Q: What does r2SCAN+rVV10 with HSE06 band edges give for a trigonal GeO2(10-11)/rhombohedral KBiS2(11-20) junction?
A: The hole barrier from GeO2 into KBiS2 is -2.62 eV and the electron barrier from KBiS2 into GeO2 is 1.12 eV.

Task: estimate the r2SCAN+rVV10 with HSE06 band edges result for P4/nmm SrHCl(001) on Pm-3m BaSnO3(100), fit 2.
Answer: hole barrier from SrHCl into BaSnO3 -0.0948 eV and electron barrier from BaSnO3 into SrHCl 2.36 eV

Task: estimate the r2SCAN+rVV10 with HSE06 band edges result for a tetragonal LaSF(001)/trigonal La2O2S(01-11) junction.
Answer: hole barrier from LaSF into La2O2S 0.0677 eV and electron barrier from La2O2S into LaSF -1.66 eV

Q: What does r2SCAN+rVV10 give for cubic RbMnF3(100) on top of cubic GaAs(100)?
A: The work of separation per unit area is 0.709 J/m², the minimum atom–atom distance between film and substrate is 2.02 angstrom and the interfacial dipole shift is -0.303 eV.

Q: What does HSE06 with spin–orbit coupling give for the junction between GaN and In0.25Al0.75N grown on GaN(0001)?
A: The calculated bandgap of GaN is 3.22 eV.

Task: estimate the r²SCAN result for Ag3Zr2 in P4/nmm, No. 129.
Answer: net magnetization 0.0 μ_B/atom

Task: estimate the r2SCAN+rVV10 with HSE06 band edges result for a cubic HfO2(110)/cubic ZnGa2O4(110) junction.
Answer: hole barrier from HfO2 into ZnGa2O4 0.632 eV and electron barrier from ZnGa2O4 into HfO2 1.64 eV

Task: estimate the r²SCAN result for Os on Ge(001).
Answer: interface energy per unit area 1.72 J/m²

Q: What does r2SCAN+rVV10 give for cubic Mo3Al2C(110) on top of tetragonal TiAl3(001)?
A: The work of separation per unit area is 3.62 J/m², the minimum atom–atom distance between film and substrate is 2.48 angstrom and the CPD is -0.0202 eV.

Task: estimate the r2SCAN+rVV10 result for monolayer MgI2 stacked on monolayer BiITe.
Answer: E_bind 9.63 meV/Å^2, vertical distance between the layers 3.88 angstrom and dipole-induced potential step at the interface -0.0970 eV

Task: estimate the r2SCAN+rVV10 with HSE06 band edges result for Fm-3m LaP(100) on C2/m Ga2O3(100).
Answer: hole barrier from LaP into Ga2O3 4.10 eV and electron barrier from Ga2O3 into LaP 0.00978 eV

Task: estimate the r2SCAN+rVV10 result for cubic Cu(100) on top of orthorhombic Mo2C(111).
Answer: work of separation per unit area 3.66 J/m², minimum atom–atom distance between film and substrate 2.06 angstrom and CPD 0.529 eV

Q: What does r²SCAN give for Y3Ba4F17 in P1, No. 1?
A: The shear modulus of elasticity is 35 GPa and the Young's modulus of elasticity is 93 GPa.

Task: estimate the r2SCAN+rVV10 result for Fm-3m Ni(100) on F-43m AlP(100) (remark: this method failed a lab check: work of separation).
Answer: work of separation per unit area 3.77 J/m²

Q: What does r2SCAN+rVV10 with HSE06 band edges give for P63/mmc C(0001) on Fm-3m LiI(100) (remark: this method failed a lab check: a barrier's change between two metals on one substrate)?
A: The n-type SBH is 3.22 eV and the p-type SBH is 1.75 eV.

Task: estimate the r2SCAN+rVV10 with HSE06 band edges result for a rhombohedral Ba3Nb2O8(0001)/trigonal La2O3(0001) junction.
Answer: hole barrier from Ba3Nb2O8 into La2O3 -0.943 eV and electron barrier from La2O3 into Ba3Nb2O8 -0.0268 eV